{"compound": "triclinic ordered Mg0.5Zn0.5S", "space_group": "P1", "system": "atomic ordering with Cm symmetry", "method": "DFT-r2SCAN", "average volume per atom [Å³/atom]": 21.0}
{"compound": "monoclinic Al2Cu3Ti3Ni2", "space_group": "Pm", "method": "EAM (force field)", "average volume per atom [Å³/atom]": 14.4}
{"compound": "rhombohedral GaCu2PdSc4", "space_group": "R-3m", "system": "(11-20) plane strained biaxially by -0.5%", "method": "DFT-r2SCAN", "average volume per atom [Å³/atom]": 17.6}
{"compound": "tetragonal Co4WNb5", "space_group": "P4/mmm", "method": "PET-OMat-S (machine-learned potential)", "remark": "doubtful: it relaxed to a cell whose proportions differ from the given one's by over 8%", "average volume per atom [Å³/atom]": 15.3}
{"compound": "Ti8NiZn3", "space_group": "P4/mmm", "method": "DFT-PBEsol", "average volume per atom [Å³/atom]": 15.3}
{"compound": "orthorhombic TiBr2Cl", "space_group": "Amm2", "system": "(100) plane strained biaxially by +0.5%", "method": "HSE06+D3", "average volume per atom [Å³/atom]": 28.7}
{"compound": "orthorhombic ordered CuGa0.5Al0.5S2", "space_group": "Fmm2", "method": "DFT-PBEsol", "remark": "doubtful: it relaxed to a cell whose proportions differ from the given one's by over 8%", "average volume per atom [Å³/atom]": 18.1}
{"compound": "HgZn3S4", "space_group": "P3m1", "system": "+2% biaxial strain in the (0001) plane", "method": "Stillinger-Weber (force field)", "average volume per atom [Å³/atom]": 21.5}
{"compound": "Zr2V2CN3", "space_group": "Cmmm", "method": "DFT-r2SCAN", "average volume per atom [Å³/atom]": 10.8}
{"compound": "orthorhombic NiPt", "space_group": "Pmmn", "method": "optPBE-vdW", "average volume per atom [Å³/atom]": 13.7}
{"compound": "Y2W", "space_group": "I4/mmm", "method": "HSE03", "average volume per atom [Å³/atom]": 26.5}
{"compound": "trigonal WGaLaO6", "space_group": "P312", "method": "DFT-PBEsol", "average volume per atom [Å³/atom]": 13.2}
{"compound": "orthorhombic CrNb3N3", "space_group": "Immm", "method": "DFT (LDA)", "average volume per atom [Å³/atom]": 10.7}
{"compound": "GaTa2C MAX phase", "system": "16 GPa", "method": "PET-OMat-S (machine-learned potential)", "average volume per atom [Å³/atom]": 13.4}
{"compound": "trigonal SnZr2SrBa2O9", "space_group": "P-3m1", "method": "DFT-PBEsol", "average volume per atom [Å³/atom]": 14.2}
{"compound": "monoclinic PtSnSSe3", "space_group": "Cm", "method": "PET-OMAD-S+D3(BJ) (machine-learned potential)", "remark": "doubtful: it relaxed to a cell whose proportions differ from the given one's by over 8%", "average volume per atom [Å³/atom]": 21.0}